{"compound": "Ti2MoAu", "space_group": "Fm-3m", "method": "DFT (r2SCAN)", "formation energy [eV/atom]": -0.30}
{"compound": "Au3PdScHf", "space_group": "Imm2", "method": "hybrid DFT (HSE06)", "formation energy [eV/atom]": -0.86}
{"compound": "NaK2Br3", "space_group": "Immm", "method": "hybrid DFT (HSE06)", "formation energy [eV/atom]": -1.85}
{"compound": "D03 YMg3", "space_group": "Fm-3m", "method": "DFT-PBEsol", "formation energy [eV/atom]": -0.09}